DFT results

the reaction TiCl2* + H* → TiCl* + HCl* on Si-terminated C49-TiSi2(021) (axes a < c < b)
functional: optB88-vdW//rev-vdW-DF2
remark: this method puts whole depositions too far uphill
reaction energy (each species adsorbed separately): 1.33 eV

loss of one H atom from adsorbed NHN to the Ru(10-11) surface, leaving N2* and H*
functional: rev-vdW-DF2
remark: not checked against measurements
reaction energy (each species adsorbed separately): -0.30 eV

the reaction CH3NH2* → CH3* + NH2* on Si-terminated Mo3Si(110)
functional: r2SCAN+rVV10//rev-vdW-DF2
remark: not checked against measurements
reaction energy (each species adsorbed separately): -0.50 eV

surface reaction NO(ads) → N(ads) + O(ads) on N/Ti-terminated TiN(100)
functional: optB88-vdW//rev-vdW-DF2
remark: not checked against measurements
reaction energy (each species adsorbed separately): -1.12 eV

a-SiO2 with an OH site density of 4.1 sites/nm², reaction O-[C5H13O2Si]* + Ru(EtCp)(dmpd) → O-Ru(EtCp)* + [C5H13O2Si]dmpd (Ru(EtCp)(dmpd) = (2,4-dimethylpentadienyl)(ethylcyclopentadienyl)ruthenium) at a full inhibitor layer of trimethoxy(propyl)silane (bound by Si(nPr)(OMe)3 + H* → SiC5H13O2* + CH4O; 2.8 per nm²), less one molecule per cell,, 1.45 nm² cell
functional: rev-vdW-DF2//r2SCAN+rVV10
remark: not checked against measurements; one patch of a glass that a learned potential made; the separated products may be too high; the slab has a lower form
reaction energy (from the separated reactants to the separated products): 2.72 eV

Si(001)-(2×1) with all other surface sites capped by H, reaction Ga(CH3)3(g) → Ga(CH3)2* + CH3* (dissociative adsorption) at the two atoms of one dimer (bare Si and bare Si), 2.36 nm² cell
functional: rev-vdW-DF2//r2SCAN+rVV10
remark: not checked against measurements
reaction energy (from the separated reactants to the product): -2.73 eV

loss of one H atom from adsorbed CH3CH(CH2)OH to the Co(0001) surface, leaving CH3C(CH2)OH* and H*
functional: rev-vdW-DF2
remark: not checked against measurements
reaction energy (each species adsorbed separately): -0.45 eV

loss of one H atom from adsorbed CH3N(CH2)CH3 to the Cu(111) surface, leaving CH3N(CH)CH3* and H*
functional: r2SCAN+rVV10//rev-vdW-DF2
remark: not checked against measurements
reaction energy (each species adsorbed separately): 0.35 eV

elementary step cyclo[CCH2CH2CHCHCH2CH2CH]* → cyclo[CCH2CH2CHCCH2CH2CH]* + H* on the Ir(111) surface
functional: r2SCAN+rVV10//rev-vdW-DF2
remark: not checked against measurements
reaction energy (each species adsorbed separately): -0.57 eV

elementary step cyclo[C(CHCH)CHCHCHCH]* → cyclo[C(CCH)CHCHCHCH]* + H* on the Mo(110) surface
functional: rev-vdW-DF2
remark: not checked against measurements
reaction energy (each species adsorbed separately): -0.39 eV

RhI* -> Rh* + I* on RhAl(110) terminated by both Al and Rh
functional: rev-vdW-DF2
remark: this method puts whole depositions too far uphill
reaction energy (each species adsorbed separately): 0.12 eV

the reaction CCC* → C2* + C* on Rh(211)
functional: optB88-vdW//rev-vdW-DF2
remark: not checked against measurements
reaction energy (each species adsorbed separately): -0.88 eV